Simulation summary

| Formula | Symmetry | Functional | Hole eff. mass (directional harmonic avg.) [m0] |
|---|---|---|---|
| Ca4GeSe5 | I4 | AM05 | 0.521 |